When Ge2Sb2SeSTe3 in #8 is calculated with PBEsol (remark: doubtful: the cell and its end members may not have kept one structure), the energy of mixing ΔE_mix (reference states: Ge2Sb2Se2Te3 and Ge2Sb2S2Te3, both in space group Cm) is -0.176 meV atom⁻¹.